Computed values

## MgF2(110) slab, reaction MgI* + F* → Mg vacancy + MgFI(g) at a top Mg atom (originally bonded to 5 F), in-plane supercell area: 1.58 nm2
r²SCAN+rVV10 results
remark: not checked against measurements
energy to desorb the etch product: 5.37 eV

## amorphous In-Ga-Zn oxide (In:Ga:Zn = 3:1:2), O atom (bonded to 3 In and 1 Zn; 2.66 Å from the defect) at an O vacancy (charge +2; the missing O was bonded to 3 In and 1 Ga; nearest metals Ga at 2.2 Å, In at 2.3 Å, In at 2.4 Å, In at 2.5 Å and Zn at 3.2 Å)
LAK on r²SCAN geometries results
remark: such values missed their lab check; a learned potential made the glass
¹⁷O C_Q: -1.81 MHz

## gas-phase dissociation ZrF2(NMe2)⁻ → ZrF(NMe2) + F⁻
ωB97M-V//ωB97X-D3(BJ) results
remark: not checked against measurements; a ground state's spin is unsure
dissociation energy at 0 K: 4.30 eV

## 4H-silicon carbide (P63mc), carbon self-interstitial, total magnetic moment 2 μB for q = 0 and 1 μB for q = -1, metastable configuration at q = 0
DD-r²SCAN results
remark: such values missed their lab check
vertical excitation energy from the defect level to the CBM, initial charge state -1: 1.95 eV
vertical photoluminescence energy for hole capture at charge -1: 1.55 eV

## fluorinated β-Ga2O3(010) with 11.6×10¹⁴ F/cm², reaction Ga(NMe2)3* → Ga vacancy + Ga(NMe2)3(g) at a top Ga atom (originally bonded to 3 F and 2 O), in-plane supercell area: 1.37 nm2
r²SCAN+rVV10 results
remark: not checked against measurements; a state may be metastable; the surface is metastable, as it has a lower form
energy to desorb the etch product: 5.50 eV

## monoclinic zirconia (P21/c), magnesium incorporated on the zirconium sublattice adjacent to a hydrogen interstitial, charge -1, C1 symmetry, local vibrational mode: the highest of 2, mainly a stretch of O-H
HSE06 at r²SCAN's lattice results
remark: rough, as the stretch pulls hard on its neighbours
harmonic frequency: 3403 cm⁻¹

## initially bare wurtzite ZnO(10-10), after replacing 1.5 O per nm² by 2 F each, reaction O(surface) + 2 HF(g) → 2 F(surface) + H2O(g), 1.34 nm² cell
rev-vdW-DF2//r²SCAN+rVV10 results
remark: not checked against measurements
mean energy change of the reaction on going from zero to this coverage: -1.51 eV
average reaction energy from 0.7 per nm² to this coverage: -1.56 eV

## β-silicon nitride, phosphorus incorporated on the silicon sublattice, charge -2, spin 1/2, about C1 symmetry, nucleus: Si with 4 N at 1.72 to 1.75 Å, 2.59 Å from the atom with the most spin
HSE06 hybrid DFT results
remark: this charge is never the stable one
spin-up minus spin-down electron count in the atom's Voronoi cell: 0.042 electrons
s-orbital spin population in the atom's PAW sphere: 0.001 electrons
p contribution to the site's PAW-sphere spin magnetisation: 0.004 electrons
d-orbital spin population in the atom's PAW sphere: 0.011 electrons

## organosilicate glass (SiCOH) with one methyl group to three Si (modelled as Si30C10O55H30), reaction Si-CH3 + H2 → Si-H + CH4 of one molecule with one Si-CH3 bond, at one 1.83 Å bond picked as typical, with the attacked Si bonded to 3 O and 1 C, and the leaving C to 3 H and 1 Si at angles of 109°, 111° and 113° to the bond, in the product
r²SCAN+rVV10 results
remark: the glass is a bond-switching model
QTAIM charge of the attacked Si center: 3.13 e
Bader charge on the attacking H atom of the molecule: -0.66 e

## Co at the symmetric Σ11 (113)[1-10] tilt GB in face-centered cubic Ir, taking the place of iridium atoms, 1.17 solute atoms per square nanometre
DFT (PBEsol) results
magnetic moment at the Co solute site: 1.36 μ_B

## vacancy-compensated Ca-doped Hf0.5Zr0.5O2 in the antipolar Pbca structure, 6.25% Ca on cation sites, 3.12% V_O on O sites, 0 GPa, Hf15Zr15Ca2O62 quasirandom supercell, single configuration
r²SCAN+rVV10 results
remark: not checked against measurements
shortest lattice parameter of the pseudocubic cell: 5.012 angstrom
intermediate edge length of the pseudocubic cell: 5.104 angstrom
longest pseudocubic lattice parameter: 5.256 angstrom

## two-HF pathway for Zr–O cleavage in the Zr(OH)3-OZr(OH)3 model of ZrO2 in aqueous solution, 3 extra explicit H2O, [preassociated etchant] = 1 M, via initial coordination of the entering group to the metal
ωB97M-V/C-PCM//B3LYP-D4 results
remark: this method missed its lab check; includes the metal's uptake of water; the metal may hold too few waters; forms with a further bridge, which can be much lower, were left out
G(reactant complex) − G(separated reactants) at 25 °C: -101.1 kJ mol⁻¹
Gibbs free energy difference ΔG at 25 °C of transition state 1 (Zr-F formation accompanied by H transfer) with respect to the sum of the isolated reactants: -96.6 kJ mol⁻¹
ΔG of the first intermediate (bond unbroken, new non-aqua ligand on the metal) vs. separated reactants at 25 °C: -181.0 kJ mol⁻¹
G(TS2) − G(separated reactants) at 25 °C (TS2: Zr–F formation + 2 H transfers): -138.2 kJ mol⁻¹
ΔG(IM2) relative to isolated reactants (bond unbroken, new metal-bound group other than H₂O, T = 25 °C): -231.8 kJ mol⁻¹
ΔG(TS3, 2 H transfers) vs. separated reactants at 25 °C: -167.4 kJ mol⁻¹